First-principles data

[SevenNet-l3i5 (machine-learned potential)] Ni5CuP (P4/mmm): lowest optical phonon at the zone centre (negative if imaginary) = 126.0 cm⁻¹
[r2SCAN] ZrS2, 2D sheet, lattice fixed to that of SnS2: lowest optical phonon at the zone centre (negative if imaginary) = 160.6 cm⁻¹
[PBEsol] Zr3ZnIn2 (P4/mmm): lowest optical phonon at the zone centre (negative if imaginary) = 75.73 cm⁻¹
[rVV10] ZrTi4Se10 (P-3m1): lowest optical phonon at the zone centre (negative if imaginary) = 16.24 cm⁻¹
[CHGNet 0.3.0 (machine-learned potential)] Ti2NiF9 (P-3m1): lowest optical phonon at the zone centre (negative if imaginary) = 53.88 cm⁻¹
[PET-OMat-S (machine-learned potential)] Ta2MoGe2Si4 (C2): lowest optical phonon at the zone centre (negative if imaginary) = 116.2 cm⁻¹
[PET-OMat-S (machine-learned potential)] Ni9InSn2 (P4/mmm): lowest optical phonon at the zone centre (negative if imaginary) = 84.64 cm⁻¹
[MACE-MPA-0 (machine-learned potential)] GdCdAsO (P4/nmm): lowest optical phonon at the zone centre (negative if imaginary) = 24.05 cm⁻¹
[PET-OMAD-S (machine-learned potential)] Ga5PAs3Sb (Imm2): lowest optical phonon at the zone centre (negative if imaginary) = 51.42 cm⁻¹
[BEEF-vdW] KAc2OsSe6 (Fm-3m) (remark: doubtful): lowest optical phonon at the zone centre (negative if imaginary) = -92.73 cm⁻¹
[SevenNet-0 (machine-learned potential)] Au2InBi2 (P21/m) (remark: doubtful: it relaxed to a cell whose proportions differ from the given one's by over 8%): lowest optical phonon at the zone centre (negative if imaginary) = 14.55 cm⁻¹
[PBEsol] RhC6N6H3 (P-31m): lowest optical phonon at the zone centre (negative if imaginary) = 104.6 cm⁻¹
[MACE-MPA-0 (machine-learned potential)] MnAu6Li (C2/m): lowest optical phonon at the zone centre (negative if imaginary) = 44.66 cm⁻¹
[MACE-MPA-0 (machine-learned potential)] BaSe2Te (P-421m): lowest optical phonon at the zone centre (negative if imaginary) = 28.66 cm⁻¹
[LDA] HgZnSSe (R3m), +3% (0001) biaxial strain: lowest optical phonon at the zone centre (negative if imaginary) = 35.25 cm⁻¹
[PBEsol] Ti15Al6Bi2As (Fmmm): lowest optical phonon at the zone centre (negative if imaginary) = 62.55 cm⁻¹
[PBEsol] BaScP2O8 (P-3m1): lowest optical phonon at the zone centre (negative if imaginary) = 55.41 cm⁻¹
[PET-OMat-S (machine-learned potential)] Hf2Mn4Al3 (P-3m1): lowest optical phonon at the zone centre (negative if imaginary) = 82.90 cm⁻¹
[r²SCAN+D3(BJ)] C10H18Br2N4S2Sn (P-1), under 1.5 GPa (remark: doubtful: the cells may differ in a second way, such as a distortion that only some of them made, so their differences needn't come from the stated change): lowest optical phonon at the zone centre (negative if imaginary) = -93.35 cm⁻¹
[SevenNet-0 (machine-learned potential)] Ti6MoCo5 (Immm): lowest optical phonon at the zone centre (negative if imaginary) = 62.03 cm⁻¹
[PBEsol] KTlCdSnS4 (I222): lowest optical phonon at the zone centre (negative if imaginary) = 31.28 cm⁻¹, mean electronic relative permittivity = 6.719, long-wavelength refractive index (mean over directions) = 2.592
[SevenNet-l3i5 (machine-learned potential)] La3SeO3 (R-3): lowest optical phonon at the zone centre (negative if imaginary) = 84.78 cm⁻¹
[PET-OMat-S (machine-learned potential)] WNi8 (I4/mmm): lowest optical phonon at the zone centre (negative if imaginary) = 146.6 cm⁻¹
[PET-MAD-S 1.6 (machine-learned potential)] KInPo (P21/m): lowest optical phonon at the zone centre (negative if imaginary) = 34.66 cm⁻¹
[r2SCAN] Pt4Co4Al (I4/mmm): lowest optical phonon at the zone centre (negative if imaginary) = 99.91 cm⁻¹
[PET-OMat-S (machine-learned potential)] CaMgMnGa2 (P4/mmm): lowest optical phonon at the zone centre (negative if imaginary) = -27.10 cm⁻¹
[PBEsol] BaPbTi2O6 (Pmm2): lowest optical phonon at the zone centre (negative if imaginary) = -39.94 cm⁻¹
[PBEsol] CaMg6La (P-6m2): lowest optical phonon at the zone centre (negative if imaginary) = 52.16 cm⁻¹
[MACE-MPA-0 (machine-learned potential)] SrAlB2O6 (R-3): lowest optical phonon at the zone centre (negative if imaginary) = 100.0 cm⁻¹
[MACE-MPA-0 (machine-learned potential)] PdAgSn6 (R-3): lowest optical phonon at the zone centre (negative if imaginary) = 21.73 cm⁻¹
[PBEsol] Hf3VFe4 (P4/mmm): lowest optical phonon at the zone centre (negative if imaginary) = 54.11 cm⁻¹
[r2SCAN] CuNi3S4 (P-43m): lowest optical phonon at the zone centre (negative if imaginary) = 109.0 cm⁻¹